Computed values

crystal, functional, log10 of the islands per cm², seed left bare at 1 ML [%]
Ag overlayer formed on Pd(100) at T = 252 K and F = 0.01 ML s⁻¹, PBE barriers and bonds in kinetic Monte Carlo, 12.66, 11.9
Al/Al(100) at 280 K and 0.5 ML/s, PBE barriers and bonds in kinetic Monte Carlo, 12.69, 3.05